Calculated properties

Q: What does r2SCAN give for HfTaC2(110) [P4/nmm] (6.8 Å thin film)?
A: The mean distance to the nearest neighbour is 2.192 Å, the distance between the film's outermost nuclei is 4.692 Å and the shortest distance between two atoms is 2.077 Å.

Task: estimate the PBEsol result for a (110) surface slab of TiVO4 (thickness ≈ 14 Å, indexed as {112} in the underlying tetragonal cell, S substituted for the outermost O).
Answer: mean distance to the nearest neighbour 1.862 Å, height between the outermost atoms 14.50 Å and distance from a replaced site to the nearest atom of the rest of the film 2.124 Å

Task: estimate the PBEsol result for Ti2Zn5Si(100) [Pbam] (5.5 Å thin film).
Answer: mean distance to the nearest neighbour 2.500 Å, distance between the film's outermost nuclei 4.744 Å and shortest distance between two atoms 2.459 Å

Task: estimate the r2SCAN result for the (010) surface of SnBiSe3 [P21/m] (8.1 Å film).
Answer: mean distance to the nearest neighbour 2.626 Å, distance between the film's outermost nuclei 6.233 Å and shortest distance between two atoms 2.504 Å

Q: What does PBEsol give for a (110) film of Ca2Pd2In3 (about 8 Å thick (on the ordered crystal's own axes), with Li for the outermost Ca)?
A: The mean distance to the nearest neighbour is 2.695 Å, the height between the outermost atoms is 6.061 Å and the distance from a replaced site to the nearest atom of the rest of the film is 2.813 Å.

Q: What does r2SCAN give for CaZnSn(10-10) [P6_3mc] (8.0 Å thin film)?
A: The mean distance to the nearest neighbour is 2.824 Å, the distance between the film's outermost nuclei is 6.936 Å and the shortest distance between two atoms is 2.645 Å.

Task: estimate the PBEsol result for CeCoGe3(100) [I4mm] (4.3 Å thin film).
Answer: mean distance to the nearest neighbour 2.471 Å, distance between the film's outermost nuclei 2.852 Å and shortest distance between two atoms 2.327 Å

Q: What does HSE06 give for Ag2GeSSe2(100) [Cmc2_1] (18.2 Å thin film)?
A: The mean distance to the nearest neighbour is 2.400 Å, the distance between the film's outermost nuclei is 16.52 Å and the shortest distance between two atoms is 2.294 Å.

Q: What does r2SCAN give for ScHfN2(11-20) [R-3m] (4.8 Å thin film)?
A: The mean distance to the nearest neighbour is 2.188 Å, the distance between the film's outermost nuclei is 3.074 Å and the shortest distance between two atoms is 2.171 Å.

Task: estimate the HSE06 result for Ga2AlAs3(010) [Cc] (6.9 Å thin film).
Answer: mean distance to the nearest neighbour 2.407 Å, distance between the film's outermost nuclei 5.178 Å and shortest distance between two atoms 2.365 Å

Q: What does r2SCAN give for IrRhCo2(100) [I-4m2] (3.6 Å thin film)?
A: The mean distance to the nearest neighbour is 2.472 Å, the distance between the film's outermost nuclei is 1.961 Å and the shortest distance between two atoms is 2.445 Å.

Task: estimate the r2SCAN result for Ge2SnTe4(110) [C2/m] (15.5 Å thin film).
Answer: mean distance to the nearest neighbour 2.763 Å, distance between the film's outermost nuclei 15.19 Å and shortest distance between two atoms 2.611 Å

Q: What does r2SCAN give for the (001) surface of Cs2PaF7 [C2/c] (10.4 Å film)?
A: The mean distance to the nearest neighbour is 2.338 Å, the distance between the film's outermost nuclei is 10.24 Å and the shortest distance between two atoms is 2.119 Å.

Q: What does r2SCAN give for Sc4AgZn2Al(10-10) [R-3m] (4.1 Å thin film)?
A: The mean distance to the nearest neighbour is 2.761 Å, the distance between the film's outermost nuclei is 2.784 Å and the shortest distance between two atoms is 2.684 Å.

Q: What does PBEsol give for the (110) surface of Ag2CdGeSe2Te2 [Fmm2] (9.2 Å film)?
A: The mean distance to the nearest neighbour is 2.525 Å, the distance between the film's outermost nuclei is 9.511 Å and the shortest distance between two atoms is 2.355 Å.

Q: What does r2SCAN give for Ra2YMoO6(110) [Fm-3m] (11.9 Å thin film)?
A: The mean distance to the nearest neighbour is 2.162 Å, the distance between the film's outermost nuclei is 11.38 Å and the shortest distance between two atoms is 1.780 Å.